Simulation summary

r2SCAN predicts that BaIrPdIn2 [P4/nmm] has a near-Fermi-level density of states (DOS, window half-width ≈ 0.4 eV) of 0.525 states/eV per atom.

HISS gives the (0 1 0) Ru<sub>3</sub>CuAl<sub>8</sub> surface [Immm, no. 71] (slab thickness = 8.3 Å) (remark: doubtful) a WF of 3.11 eV.

r2SCAN predicts that the Bi<sub>S</sub> defect in Ag<sub>2</sub>In<sub>2</sub>STe<sub>3</sub> [C2, no. 5] (1 out of 4) has a lattice constant a of 14.13 Å, a length of lattice vector b of 6.406 Å, a unit-cell parameter c of 6.340 Å, an average distance from the impurity site to the 4 nearest atoms of 2.847 Å and a ΔV<sub>atom</sub>/V<sub>atom</sub> of 2.147 %.

LDA predicts that the Bi<sub>Hg</sub> defect in ordered Hg<sub>0.5</sub>Zn<sub>0.5</sub>Se [I-42d, no. 122] (1 out of 10) (remark: doubtful: it includes the strain energy of another functional's geometry) has a ΔE<sub>sub</sub> of 1.37 eV.

rVV10 predicts that a two-dimensional structure of V<sub>2</sub>Sn<sub>3</sub>Se<sub>10</sub> [C2/m, no. 12] (1L) has a near-Fermi-level density of states (DOS, window half-width ≈ 0.2 eV) of 0.410 states/eV per atom, a spin polarisation of the electronic states near the Fermi level of 59.99 % and a max. atomic spin moment m<sub>s</sub> of 0.908 μ_B.

PET-MAD-S 1.6 (machine-learned potential) predicts that the (1 0 0) LaPdAuGe<sub>2</sub> surface [P4/nmm, no. 129] (slab thickness = 4.4 Å) has a surface energy of 1.01 J m-2.

PBEsol gives BeZnS<sub>2</sub> [Pmn2<sub>1</sub>, no. 31] a shear modulus (VRH average) of 47.00 GPa, a Young's modulus (Voigt–Reuss–Hill average) of 119.4 GPa, a Poisson's ratio (Voigt–Reuss–Hill average) of 0.270, a longitudinal acoustic velocity (polycrystalline average) of 6.554 km/s, a transverse sound velocity v<sub>t</sub> of the polycrystalline aggregate of 3.678 km/s and a Debye temperature Θ<sub>D</sub> from the average sound velocity of 478.2 K.

PBEsol gives K2RbCs3Sb2 [P3m1] a cell volume per atom of 47.7 Å^3/atom.

HSE06 predicts that the (100) surface of BaCu2Si [Pmmn] (8.3 Å film) (remark: doubtful) has a near-Fermi-level density of states (DOS, window half-width ≈ 0.2 eV) of 0.387 states/eV per atom.

r2SCAN predicts that the (1 1 0) TiIrCuAl surface [F-43m, no. 216] (slab thickness = 4.3 Å) has a calculated E<sub>g</sub> of 0.00 eV.

r2SCAN gives TlHgGaF<sub>6</sub> [P312, no. 149] a ΔE<sub>f</sub> of -2.26 eV atom⁻¹.

r2SCAN+rVV10 predicts that the (11-20) surface of V4InGaC2 [P-6m2] (5.9 Å film) has a WF of 4.02 eV.

HSE06+D3 gives a two-dimensional structure of InGa<sub>5</sub>Te<sub>3</sub>Se<sub>3</sub> [Cm, no. 8] (2-layer) (remark: doubtful) an electron affinity (EA) of 3.37 eV.

r2SCAN predicts that the (1 0 0) CsAc<sub>2</sub>F<sub>7</sub> surface [Cmmm, no. 65] (slab thickness = 7.8 Å) has a valence band maximum below the vacuum level of 7.80 eV.

HSE06 predicts that the (110) surface of NiO2F [C2221] (4.0 Å film) (remark: doubtful) has an electron affinity (EA) of 5.08 eV.

PBEsol predicts that Pd<sub>8</sub>ON<sub>15</sub> [R-3, no. 148] (dopants on nearby sites) has a calculated gap between the highest occupied and lowest unoccupied levels of 0.000 eV.

LDA predicts that In substituting for Zn in SrZnCl4 [C2/c] (1 in 4) has a total spin moment per cell of 0.988 μ_B and a max. atomic spin moment m<sub>s</sub> of 0.253 μ_B.

LDA gives the neutral V<sub>Te</sub> defect (site 3 of 3) in Pb<sub>4</sub>Cd<sub>2</sub>Se<sub>3</sub>Te<sub>3</sub> [Cm, no. 8] (relative to the pure elements, supercell of 36 atoms) (remark: doubtful: it includes the strain energy of another functional's geometry) a defect formation enthalpy ΔH<sub>f</sub> of 2.07 eV.

PBEsol predicts that the Si<sub>Al</sub> defect in Hf<sub>2</sub>PdAl<sub>3</sub> [P6<sub>3</sub>/mmc, no. 194] (1 out of 18) has a ΔE<sub>sub</sub> of -0.35 eV.

MACE-MPA-0 (machine-learned potential) predicts that Sc3RuCoAl2Ga2 [Pm] has a ΔE<sub>f</sub> of -0.62 eV atom⁻¹.

MS-B86bl gives the neutral V<sub>Ge</sub> defect (6-fold site) in CoPtGe<sub>2</sub> [P2<sub>1</sub>/m, no. 11] (relative to the pure elements, supercell of 32 atoms) (remark: doubtful: it includes the strain energy of another functional's geometry) a defect formation enthalpy ΔH<sub>f</sub> of 3.33 eV.

PET-OMat-S (machine-learned potential) gives InGa<sub>6</sub>P<sub>2</sub>N<sub>2</sub>Sb<sub>3</sub> [Cm, no. 8] a ΔE<sub>f</sub> of -0.06 eV atom⁻¹.

TM predicts that Hf<sub>2</sub>TiSiGe [Cm, no. 8] (remark: doubtful: it includes the strain energy of another functional's geometry) has a ΔE<sub>mix</sub> vs. C2/m Hf<sub>2</sub>TiSi<sub>2</sub> and C2/m Hf<sub>2</sub>TiGe<sub>2</sub> of 0.666 meV per atom.

LDA gives CsLi<sub>2</sub>Sb [Pmmn, no. 59] (remark: doubtful: it includes the strain energy of another functional's geometry) a ΔE<sub>f</sub> of -0.66 eV atom⁻¹.

HSE06 gives the (010) surface of La3Ga3Ge [Imm2] (6.6 Å film) a calculated E<sub>g</sub> of 0.00 eV.

r2SCAN predicts that hexagonal Pd2Ge [P-62m] has a near-Fermi-level density of states (DOS, window half-width ≈ 0.4 eV) of 0.231 states/eV per atom.

MEAM (force field) predicts that the (1 0 0) Ni<sub>3</sub>Cu<sub>4</sub> surface [C2/m, no. 12] (slab thickness = 16.1 Å) has a surface energy of 1.68 J m-2.

HSEsol gives the Se<sub>S</sub> defect (site 4 of 5) in ZrMo<sub>3</sub>S<sub>5</sub>Te<sub>3</sub> [P3m1, no. 156] (1 out of 20) (remark: doubtful: the run may have ended in a false, metastable or unconverged electronic or spin state) a total spin moment per cell of 1.844 μ_B and a max. atomic spin moment m<sub>s</sub> of 0.212 μ_B.

HSE06 gives Ca<sub>2</sub>MgRh<sub>2</sub> [C2/m, no. 12] a near-Fermi-level density of states (DOS, window half-width ≈ 0.4 eV) of 0.304 states/eV per atom.

r2SCAN predicts that S substituting for Se (site 2 of 2) in MoSeTe [Imm2] (1 in 8) has a calculated largest energy gap near the Fermi level of 0.843 eV and a calculated gap between the highest occupied and lowest unoccupied levels of 0.843 eV.

WC predicts that Cs<sub>2</sub>Rb<sub>2</sub>OBr<sub>2</sub> [I4/mmm, no. 139] (remark: doubtful: it includes the strain energy of another functional's geometry) has a ΔE<sub>mix</sub> vs. I4/mmm Rb<sub>4</sub>OBr<sub>2</sub> and I4/mmm Cs<sub>4</sub>OBr<sub>2</sub> of -26.36 meV per atom.

Experiment gives AgInS2 (phase not stated) a band gap of 1.9 eV. DSH gives AgInS2 [R3m] a calculated largest energy gap near the Fermi level of 1.874 eV and a calculated gap between the highest occupied and lowest unoccupied levels of 1.874 eV.